Computed values

DFT-r2SCAN run on MnP (Pnma, no. 62), neutral manganese-on-phosphorus antisite (MnP), 32-atom cell finished: average DOS within approximately ±0.4 eV of the Fermi level = 0.495 states/eV per atom, spin polarization near EF = -31.41 %, net spin magnetic moment per cell = 26.74 μ_B, maximum site-projected spin moment = 2.243 μ_B
LAK run on lacunar spinel Nb4GaSe8 finished: average DOS within approximately ±0.4 eV of the Fermi level = 0.447 states/eV per atom
DFT (LDA) run on Cr2Ti3N5 (C2/m, no. 12) finished: average DOS within approximately ±0.4 eV of the Fermi level = 0.447 states/eV per atom, spin polarization near EF = -4.64 %, maximum site-projected spin moment = 2.099 μ_B
DFT-PBEsol run on hexagonal VB2 finished: average DOS within approximately ±0.4 eV of the Fermi level = 0.391 states/eV per atom, orientationally averaged unscreened plasma frequency = 6.119 eV, basal-plane Drude plasma energy ħω_p = 5.836 eV, Drude plasma energy ħω_p along the c axis = 6.649 eV, direction-averaged resistivity scaling figure of merit (ρ0λ) = 7.136 10⁻¹⁶ Ω m², in-plane ρ0 × λ (⊥ c) = 7.622 10⁻¹⁶ Ω m²
DFT-PBEsol run on TaNb2N3 (Amm2), neutral Ta vacancy, 30-atom cell finished: average DOS within approximately ±0.4 eV of the Fermi level = 0.236 states/eV per atom
DFT-r2SCAN run on BaSrRuO4 (I4mm) finished: average DOS within approximately ±0.4 eV of the Fermi level = 0.472 states/eV per atom
DFT-PBEsol run on Sn2CdAg5 (Pmm2, no. 25), magnesium replacing cadmium (MgCd), 1 in 4 finished: average DOS within approximately ±0.4 eV of the Fermi level = 0.264 states/eV per atom
DFT-r2SCAN run on PtBaP (P2_13, no. 198), rubidium replacing barium (RbBa), 1 in 8 finished: average DOS within approximately ±0.4 eV of the Fermi level = 0.366 states/eV per atom
DFT (LDA) run on Cu4YLi (F-43m, no. 216), neutral vacant yttrium site (VY), 24-atom cell finished: average DOS within approximately ±0.4 eV of the Fermi level = 0.494 states/eV per atom
DFT-PBEsol run on Si3Ge2Sn (P3m1), Al substituting for Si (next to 3 Si and 1 Sn), 1 in 12 finished: average DOS within approximately ±0.4 eV of the Fermi level = 0.106 states/eV per atom
MS2 run on SrHfSe6, sheet (remark: doubtful) finished: average DOS within approximately ±0.4 eV of the Fermi level = 0.303 states/eV per atom
DFT-r2SCAN run on ordered Ta0.8Nb0.2C (C2/m, no. 12) finished: average DOS within approximately ±0.4 eV of the Fermi level = 0.317 states/eV per atom
DFT-r2SCAN run on Heusler InMnNi2, neutral vacant manganese site (VMn), 32-atom cell finished: average DOS within approximately ±0.4 eV of the Fermi level = 0.553 states/eV per atom, spin polarization near EF = -35.11 %, net spin magnetic moment per cell = 34.8 μ_B, maximum site-projected spin moment = 3.781 μ_B
DFT-PBEsol run on Si2CGe (P3m1), neutral Si vacancy (site 5 of 6), 36-atom cell finished: average DOS within approximately ±0.4 eV of the Fermi level = 0.185 states/eV per atom
PBE+D3(BJ) run on ZrCl3 (P6_3/mcm, no. 193), tungsten replacing zirconium (WZr), 1 in 6 finished: average DOS within approximately ±0.4 eV of the Fermi level = 0.385 states/eV per atom
r²SCAN+rVV10 run on AuAg9In2 (P4/mmm) (remark: doubtful) finished: average DOS within approximately ±0.4 eV of the Fermi level = 0.245 states/eV per atom
DFT-PBEsol run on Si4Ge2CSn (P3m1, no. 156) finished: average DOS within approximately ±0.4 eV of the Fermi level = 0.190 states/eV per atom, Si4Ge3Sn–Si4C3Sn mixing energy (P3m1 endmembers as reference) = 236.7 meV atom⁻¹
rev-vdW-DF2 run on ordered TiSe0.5S0.5 (Imm2, no. 44), neutral vacant sulfur site (VS), 32-atom cell finished: average DOS within approximately ±0.4 eV of the Fermi level = 0.519 states/eV per atom
DFT-PBE run on SnWMoTiS8 (P-1, no. 2) finished: average DOS within approximately ±0.4 eV of the Fermi level = 0.464 states/eV per atom, maximum phonon frequency at Γ (simulation cell) = 362.3 1/cm
DFT-PBE run on MoTaSSe3 (P3m1, no. 156) (remark: doubtful) finished: average DOS within approximately ±0.4 eV of the Fermi level = 0.355 states/eV per atom
DFT-PBEsol run on ordered W0.5Mo0.5N (P3m1, no. 156) finished: average DOS within approximately ±0.4 eV of the Fermi level = 0.661 states/eV per atom
DFT-PBEsol run on HfWSTe3, tantalum replacing hafnium (TaHf) in a sheet, 16.7% Ta finished: average DOS within approximately ±0.4 eV of the Fermi level = 0.521 states/eV per atom
AM05 run on L12 FePd3 finished: average DOS within approximately ±0.4 eV of the Fermi level = 0.991 states/eV per atom, spin polarization near EF = -45.44 %, maximum site-projected spin moment = 3.210 μ_B [observed: ordered moment 2.7 μB (Cu3Au type, for Fe)]
DFT-PBE run on ScAuSi (P-62m) finished: average DOS within approximately ±0.4 eV of the Fermi level = 0.271 states/eV per atom